1. InGaZnO₄ (amorphous), In atom (neighbours O at 2.01, 2.07, 2.09 and 2.17 Å; nearest metal Ga at 3.34 Å; 3.97 Å from the defect) at interstitial H (charge 0; as H on metal; nearest metals Zn at 1.8 Å, Zn at 2.7 Å, Ga at 3.0 Å, Ga at 3.3 Å and Ga at 3.3 Å): LAK on r2SCAN geometries (remark: a learned potential made the glass; the isotropic part lacks core polarization; this form is never the stable one in HSE06) isotropic ¹¹⁵In hyperfine coupling -13.5 MHz, principal ¹¹⁵In hyperfine value (smallest in size) -11.8 MHz, principal ¹¹⁵In hyperfine value (middle in size) -14.1 MHz, principal ¹¹⁵In hyperfine value (largest in size) -14.5 MHz